DFT results

SnNbTi2 in #63 by r2SCAN+SOC -> formation energy -0.37 eV/atom
WCaSeO3 in #1 by optB88-vdW -> formation energy -2.34 eV/atom
BaCsBr3 in #62 by PBEsol -> formation energy -2.20 eV/atom
CuCsSe in #63 by PBEsol -> formation energy -0.64 eV/atom
Lu4Sr3O9 in #146 by WC (remark: doubtful: it includes the strain energy of another functional's geometry) -> formation energy -3.28 eV/atom
silver metavanadate in #148 by LDA -> formation energy -1.88 eV/atom
Rh2IrHf in #123 by rev-vdW-DF2 -> formation energy -0.78 eV/atom
Sn6TeSe3 in #38 by rVV10 -> formation energy -0.17 eV/atom
SrPd2Au4 in I4/mmm by WC (remark: doubtful: it includes the strain energy of another functional's geometry) -> formation energy -0.41 eV/atom
BaHBrCl in Pm by PBEsol -> formation energy -1.88 eV/atom
Mg2CdSTe2 in #21 by SevenNet-l3i5 (machine-learned potential) -> formation energy -0.75 eV/atom
ZrBaN2 in #122 by LDA (remark: doubtful: it includes the strain energy of another functional's geometry) -> formation energy -1.49 eV/atom
Al2CoLaLi in #123 by LDA -> formation energy -0.30 eV/atom
A15 V3As in #223 by MACE-MPA-0 (machine-learned potential) -> formation energy -0.38 eV/atom
PdGe2 in #58 by r2SCAN+rVV10 -> formation energy -0.20 eV/atom
LiNO2 in #44 by WC (remark: doubtful: it includes the strain energy of another functional's geometry) -> formation energy -0.92 eV/atom; vs measured: LiNO2 (phase not stated): formation enthalpy = -372.4 kJ/mol (298 K)
WBi6O12 in #148 by r2SCAN -> formation energy -1.54 eV/atom
In3Ga3Sb2As2P2 in Cm by PBEsol -> formation energy -0.17 eV/atom
Ga2AgAu2Sc in #164 by AM05 -> formation energy -0.48 eV/atom
AlIr2HfSr in #119 by r2SCAN -> formation energy -0.80 eV/atom
AlRu7 in #225 by RPA@r2SCAN -> formation energy 0.02 eV/atom
Y2PtGa3 in Cm by WC (remark: doubtful: it includes the strain energy of another functional's geometry) -> formation energy -0.91 eV/atom
AlNaSi in #194 by r2SCAN -> formation energy -0.05 eV/atom
PbAl2Co2Si in #74 by LDA (remark: doubtful: it includes the strain energy of another functional's geometry) -> formation energy -0.18 eV/atom